{"formula": "triclinic Ag4Hg2S5Se3Sn2", "sg": "No. 1", "xc": "r²SCAN", "remark": "doubtful: the gap is so narrow that the bands may be inverted", "harmonic average of the effective mass of holes over crystal directions [m_e]": 0.160}